{"formula": "clean Cu(111)", "case": "C atom (bonded to 2 H, N and C; one of 2 alike) of intact adsorbed ethylenediamine, 1.14 nm⁻² coverage", "xc": "r²SCAN ΔSCF on r²SCAN+rVV10 geometries", "remark": "not checked against measurements; the hole is probably overscreened in this small cell", "core-level C 1s binding-energy shift (relative to C bonded to 2 H, N and C in gaseous ethylenediamine, after adding the adsorbate-free surface's work function) [eV]": 0.24, "final-state (screening) part of the C 1s shift (relative to C bonded to 2 H, N and C in gaseous ethylenediamine, after adding the adsorbate-free surface's work function) [eV]": -2.13}
{"formula": "clean (-111) face of HfO2 in the monoclinic phase", "case": "C atom (in C3H8N; bonded to 3 H and N) of the adsorbed product of the step Hf(NEtMe)4 → Hf(NEtMe)3* + NEtMe*, 0.76 nm⁻² coverage", "xc": "PBEsol ΔSCF on r²SCAN+rVV10 geometries", "remark": "not checked against measurements; the product may have lower forms", "C 1s core-level shift relative to C bonded to 3 H and one N in gas-phase Hf(NEtMe)4 [eV]": -0.61}